According to GGA-PBEsol, the band of the O-H stretch of weakly hydrogen-bonded OH bonded to Ge and Hf (one mode per cell) at the reacting site after the step O-H* + HfCl4 → O-HfCl3* + HCl on Ge(100)-(2×1) with coadsorbed OH and H (one pair per dimer, all OH along one edge of the dimer row) (1.3 nm² per periodic cell) (remark: not checked against measurements; the product may have lower forms) has a surface-normal component of the infrared intensity per cell of 37 km/mol.
According to rev-vdW-DF2, the band of the C-C stretch of CH bonded to two C and Ru (mixed with the bend of CH bonded to two C and Ru; the 2nd highest in wavenumber of 4 such; one mode per cell) at the reacting site after the step C5H5* → C5H4* + H* (earlier: Cp is adsorbed alone) on clean Ru(0001) surface (1.0 nm² per periodic cell) (remark: not checked against measurements; the product may have lower forms) has a surface-normal component of the infrared intensity per cell of 0.0 km/mol.
According to HSE06, Nb on Hf's site next to interstitial N in monoclinic HfO2 (P21/c) (charge +1, spin 1/2, about C1 symmetry, nucleus: N with 1 O at 1.33 Å, 1 Nb at 2.09 Å and 2 Hf at 2.21 to 2.46 Å, part of the defect and with the most spin) (remark: this charge is never the stable one; the sign means little, as η is near 1) has a ¹⁴N NQCC of -4.33 MHz and a quadrupole asymmetry parameter of 0.92.
According to r2SCAN+rVV10 on rev-vdW-DF2 geometries, an ordered monolayer of the aminosilane C14H16F17NSi (O-H* + R-SiMe2(NMe2) → O-SiMe2R* + HNMe2, R = 1H,1H,2H,2H-perfluorodecyl) on Si(111), with one OH on each top Si atom (molecules packed at 2.23 per nm², 2 to a cell) (remark: not checked against measurements) has a ΔE_rxn per molecule (vs uncoated surface + gas, negative if favourable) of -1.59 eV.
According to r2SCAN on HSE06 geometries, Tc on Al's site in wurtzite AlN (P63mc) (charge +2, spin 1, about C3v symmetry, nucleus: N with 1 Tc at 1.89 Å and 3 Al at 1.95 to 1.97 Å, 1.89 Å from the atom with the most spin, mean of 3 alike) has a ¹⁴N NQCC of 1.29 MHz and a N↑ − N↓ in the atom's Voronoi cell of 0.092 electrons.
According to GGA-PBEsol, Zn diffusion along the coincidence interface of Cu(001) with TiN(001) (13:9 heterointerface supercell, azimuthal angle 33.7°, misfit strain of 1.5% and 1.5% accommodated in TiN) (remark: the same calculation in r2SCAN missed its lab check; an idealized interface) has a relative energy of substitutional Zn, referenced to the most stable Zn state there of 0.00 eV, a substitutional zinc–copper vacancy pair energy relative to the most stable zinc state there of 0.24 eV and a relative stability of the Zn interstitial/interstitialcy (energy above the lowest-energy Zn state there) of 0.43 eV.
According to RPBE ΔSCF on r2SCAN+rVV10 geometries, a C atom (bonded to O and Mo, and to 2 Cu of the surface; one of 2 alike) of intact adsorbed Mo(CO)6 on clean Cu(100) surface (areal coverage of 0.99 per square nanometer) (remark: not checked against measurements; at best metastable, as a reacted form is lower) has a C 1s core-level shift (work function of the adsorbate-free surface added) with respect to C bound to O and Mo in gaseous molybdenum hexacarbonyl of -3.37 eV.
According to r²SCAN, a Ga atom (with a share of the trapped electrons; neighbours O at 1.88, 1.89 and 1.93 Å; nearest metal Ga at 2.60 Å; 1.42 Å from the defect) at an O vacancy (charge 0; the missing O was bonded to 3 Ga; nearest metals Ga at 1.4 Å, Ga at 1.7 Å, Ga at 2.4 Å, Ga at 3.5 Å and In at 3.6 Å) in amorphous In-Ga-Zn oxide (In:Ga:Zn = 1:4:1) (remark: not checked against measurements; a learned potential made the glass; with the core hole its sign may differ) has a Ga 1s XPS binding energy shift (initial-state approximation) referenced to the mean of all Ga sites in the defect-free film of -0.01 eV and a defect-induced initial-state shift in the Ga 1s binding energy of the same atom of 0.11 eV.
According to ωB97M-V/SMD//B3LYP-D4 with 12 explicit outer waters and a learned potential's vibrations, the aqueous conversion of [Hf(C6H4NO2)(OH)(H2O)5]²⁺ (dodecahedral, singlet, ligand bound by 1 carboxyl O and 1 ring N) to [Hf(C6H4NO2)(OH)(H2O)4]²⁺ (pentagonal bipyramidal, singlet, ligand bound by 1 carboxyl O and 1 ring N) (balanced by liquid water; ligand, in any protonation state: picolinate) (remark: not checked against measurements; unsure by about 10 kJ/mol) has a standard Gibbs free energy change at 25 °C of 9.0 kJ mol⁻¹.
At the DD-PBE0 on HSE06 geometries level, the La(Zr)–V(O) pair in monoclinic ZrO2 (P2_1/c, No. 14) (charge +2, spin 1/2, on the O site with 3 Zr at a mean 2.09 Å, about C1 symmetry, nucleus: Zr with 7 O at 2.04 to 2.25 Å, 2.21 Å from the atom with the most spin) (remark: the isotropic part is numerically unsure by about 3 MHz; the isotropic part lacks core polarization) shows a ⁹¹Zr isotropic hyperfine coupling constant of 8.43 MHz.
At the harmonic transition-state theory on r2SCAN+rVV10//rev-vdW-DF2 level, dissociation of adsorbed N$_2$H$_4$ into 2 adsorbed NH$_2$ on Rh(211) at a Cl precoverage of 5.6 nm⁻² (supercell area of 1.07 nm²) (remark: the same calculation in rev-vdW-DF2 missed its lab check on clean surfaces' barriers; the slab's lower magnetic state isn't used) shows a log10(k_1/s⁻¹), forward step, T = 200 °C of 6.2, a log10(k_1/s⁻¹), forward step, T = 300 °C of 7.7, a log10(k_1/s⁻¹), forward step, T = 400 °C of 8.7 and a log10 of the site-normalized backward rate constant in s⁻¹ at unit coverages, 300 °C of -3.0.
At the ωB97X-D3(BJ) level, the transition structure for formation of AlH(CH3)Cl and GeH3CH3 via gas-phase ligand exchange of Al(CH3)2Cl with GeH4 (on the singlet potential energy surface) shows a bond-breaking Al···C distance of 2.07 angstrom, a Mayer bond order of the breaking Al–C bond of 0.69, a bond-breaking Ge···H distance of 1.83 angstrom, a Mayer bond order of the breaking Ge–H bond of 0.38, an interatomic distance R(Al-H) of the incipient bond of 1.65 angstrom and a MBO(Al···H) for the bond being formed of 0.51.
At the optB88-vdW//rev-vdW-DF2 level, IrF6* scission to IrF5* + F* on Si-terminated IrSi (011) (axis convention b < a < c) precovered by 7.6 Cl nm⁻² (slab cell with a surface area of 1.57 nm²) (remark: the same calculation in rev-vdW-DF2 missed its lab check on clean surfaces' barriers; the barrier may be too high, as the path starts above the reactants' lowest state; the layer rearranges into a higher form than its reference, and a lower one may exist; the saddle is mainly another motion than the bond's breaking; the clean surface's value is doubtful) shows a transition-state energy relative to that on the clean surface, both referenced to the gas phase of 2.15 eV.
At the RPBE on rescaled PBEsol geometries level, the Ni(775) surface (Fm-3m, No. 225) (miscut from (111), without reconstruction) (remark: not checked against measurements) shows a surface energy σ of 1.81 J m⁻². In the lab, Ni (Fm-3m) shows a mean surface energy of 1.94 J/m² (at melting point, in vacuum, zero creep).
At the level of a mean-field microkinetic model on rev-vdW-DF2 (worse than guessing on published processes), thermal ALD of TiSi2 on Si/Ti-terminated C54-TiSi2(131) (axes a < b < c) from Ti(N(CH3)2)4, then SiHCl3, then H2 (doses: 10 Pa for 2 s then 100 Pa for 10 s then 100 Pa for 10 s, with 5 s purges) (remark: this model missed its lab check; the model has no sink for the precursor's carbon, so any that stays limits growth; some by-products' volatility is assumed; whether it grows is reversed if a metal atom can join or leave the film with one halogen; saturation is unsure, as dense layers rebuild the surface; self-limited growth) shows a net per-cycle Si growth at 400 °C of 1.3 atoms/nm² and a net per-cycle Ti growth at 400 °C of 0.76 atoms/nm².
At the DD-r2SCAN level, C on O's site next to Mg on Si's site in alpha-quartz SiO2 (P3221) (in its lowest form at each charge) (remark: the supercell may bias an open shell's anisotropy; depends on the cell's size; not checked against measurements) shows a lowest principal value of the defect elastic dipole, q = -1, Fermi energy at the valence-band maximum (expansion positive) of -13.9 eV, an elastic dipole P_mid (intermediate eigenvalue, positive for outward expansion of the crystal), charge -1, E_F = VBM of 1.3 eV and a P_max(q = -1, E_F = E_VBM), largest eigenvalue of the elastic dipole tensor (positive = expansion) of 17.0 eV.